Ga_Si (site 3 of 4) in orthorhombic ordered Hf0.5Ti0.5Si2 in Amm2, #38 (12.5% Ga doping) was studied in optB88-vdW, where its density of states N(E) averaged over approximately EF ± 0.4 eV equals 0.258 states/eV per atom.
Within PBE, tetragonal Ti3WCu4 in I4mm, #107 is found to have a formation energy per atom of -0.02 eV/atom.